Simulation summary

gaseous VMe3, name: trimethylvanadium by PBE0-D3(BJ)//ωB97X-D3(BJ) (remark: the singlet is spin-contaminated, so the true gap is probably about twice this) => singlet–triplet electronic energy gap (E$_{S}$ − E$_{T}$) 0.40 eV